{"formula": "amorphous SiO2 with 4.1 OH/nm²", "case": "tricarbonyl(trimethylenemethane)ruthenium adsorbed on a full inhibitor layer of acetic acid (bound by AcOH + OH* → C2H3O2* + H2O; 3.4 per nm²), less one molecule per cell,, 10 Pa gas pressure, 1.45 nm² cell", "xc": "transition-state theory on ωB97M-V//r2SCAN+rVV10", "remark": "not checked against measurements; one patch of a glass that a learned potential made; the slab has a lower form; with estimated vibrations", "log10 of the equilibrium fractional coverage by the intact molecule, ignoring reactions (250 °C)": -7.8}